Simulation summary

the gas-phase reaction C6H5NH2 + cyclo[OSiH2OSiH2] → C6H5NHSiH2OSiH2OH, second reactant: a molecular model of a siloxane ring of two Si; surface modeled: silica by r2SCAN-D4//ωB97X-D3(BJ) (remark: not checked against measurements) -> molar reaction enthalpy ΔrH at T = 298 K -96.5 kJ/mol
interstitial H near the interface of amorphous ZrO2 on amorphous Al2O3, 5.8 Å into the amorphous ZrO2 from interface 2, bonded to 1 O at charge +1, bonded to 2 Zr at charge -1 by HISS (remark: one site in one model; a metastable level in HSE06; the glass itself may hold the carrier; the H stays a proton, with its electrons on the stack's own atoms; the same calculation in HSE06 missed its lab check) -> thermodynamic transition level ε(+1/0) relative to the valence band maximum of amorphous ZrO₂ 5.27 eV
amorphous In-Zn-O with In:Zn = 1:1, defect-free, melt-quenched sample 3 by LAK ΔSCF on r2SCAN geometries (remark: such values missed their lab check; a learned potential made the glass) -> change in mean BE(O 1s) − mean BE(In 3d) vs. crystalline In₂O₃ -0.02 eV, change in mean BE(O 1s) − mean BE(Zn 2p) vs. crystalline ZnO -0.52 eV
gaseous InBrI⁻, singlet, anion of: bromoiodoindium by ωB97X-D3(BJ) -> harmonic normal-mode frequency no. 1 of 3 counted from the lowest 52 cm^-1, harmonic normal-mode frequency no. 2 of 3 counted from the lowest 145 cm^-1, harmonic normal-mode frequency no. 3 of 3 counted from the lowest 178 cm^-1
Re lattice-matched in-plane to an Pd(100) substrate by PBEsol (remark: the same calculation in r2SCAN+rVV10 missed its lab check on wetting) -> wetting energy per atom for monolayer 1 (relative to unstrained bulk metal, negative if wetting is favorable) 1.21 eV, formation energy per atom of monolayer 2 relative to the unstrained bulk metal -0.23 eV, formation energy per atom of monolayer 3 relative to the unstrained bulk metal 0.02 eV, excess surface energy of the monolayer-covered substrate over the bare substrate, bulk-metal reference 2.59 J/m^2, cohesive energy per atom of the first monolayer on the substrate, including film–substrate bonding, vs. free atoms (positive = bound) 7.57 eV, E_buried − E_overlayer per film atom, for the first monolayer under the top substrate layer -1.33 eV
amorphous SiO₂ surface at a coverage of 4.1 Si-CH₃ groups per nm², C atom (in C3H6O2; bonded to 2 H and 2 C) of reacted EtCOOH (turned into C4H9O2 (with CH3 from the slab, on Si)), adsorbed at a surface density of 0.69 × 10¹⁴ per cm² by r2SCAN ΔSCF on r2SCAN+rVV10 geometries (remark: not checked against measurements; one small patch, and a learned potential made the glass; other products may be lower) -> core-level C 1s binding-energy shift (relative to C bonded to 2 H and 2 C in gaseous EtCOOH) -1.47 eV, initial-state part of the C 1s shift (relative to C bonded to 2 H and 2 C in gaseous EtCOOH) -0.58 eV, final-state (screening) part of the C 1s shift (relative to C bonded to 2 H and 2 C in gaseous EtCOOH) -0.89 eV
Ca + Se system (two neutral atoms in free space), lowest-energy electronic solution found, head-on encounter, energy as ECM by scalar-relativistic LDA (remark: not checked against measurements) -> r_min at 1 eV 1.797 angstrom, r_min at 3 eV 1.726 angstrom, r_min at 10 eV 1.563 angstrom, r_min at 30 eV 1.318 angstrom, r_min at 100 eV 1.035 angstrom, r_min at 300 eV 0.776 angstrom
F-for-O substitution in amorphous In-Zn oxide with 2 In to every 1 Zn, O site initially coordinated by four In (2.07, 2.15, 2.23, 2.52 Å), Fermi level at the CBM, chemical potentials from ½F₂ and ½O₂ by HSE06 (relaxed in HSE06) (remark: a learned potential made the glass; not checked against measurements; one site in one model) -> formation energy at charge +1 -1.51 eV
amorphous phase of In-Ga-Zn-O with 1:3:2 cation stoichiometry, Ga atom (bonded to 4 O at 1.83 to 1.88 Å), defect-free, melt-quenched sample 3 by LAK on r2SCAN geometries (remark: such values missed their lab check; a learned potential made the glass) -> ⁷¹Ga QCC (C_Q) 20.1 MHz
H-covered Si(001)-2×1, reaction Si2Cl6(g) + H* → SiCl3* + SiHCl3(g) (exchange with a surface group; the two bonds swap partners) at a surface Ge atom next to Si, 2.36 nm² cell by rev-vdW-DF2//r2SCAN+rVV10 (remark: not checked against measurements) -> adsorption energy E_ads of the reactant (negative = exothermic) -0.49 eV, reaction energy with reactants and products at infinite separation -0.65 eV, ΔE_rxn from separated reactants to products still adsorbed on the surface -0.97 eV, gaseous product desorption energy 0.33 eV
β-gallium(III) oxide [#12], (C_O + Cl_O) complex, ground-state structure at each charge state q by r²SCAN (remark: not checked against measurements) -> minimum principal component of the elastic dipole tensor, charge state +1, Fermi level at the valence band maximum (positive for expansion) 9.1 eV, middle eigenvalue of the elastic dipole tensor, charge state +1, EF at the valence band maximum (positive for lattice expansion) 20.0 eV, largest principal value of the elastic dipole tensor in charge state +1 with the Fermi level at the VBM (positive for lattice expansion) 22.1 eV
gaseous SiH3(NEt2), name: (diethylamino)silane by ωB97X-D3(BJ) -> minimum center–ligand bond length r(Si–H) 1.487 angstrom, max. central atom-ligand distance d(Si-H) 1.497 angstrom, d(Si–N) 1.717 angstrom, minimum bond angle θ(H–Si–H) 107 degrees, maximum H-Si-H angle 111 degrees, smallest H–Si–N valence angle 108 degrees